PBEsol on r2SCAN geometries predicts that Ge_Mo substitutional defect in amorphous Mo2C (mean over sites) (remark: not checked against measurements; a learned potential made the glass; sites were chosen for an easy hop of the host's atom) has a binding energy to a neighbouring Mo vacancy (positive if they attract) of 0.11 eV.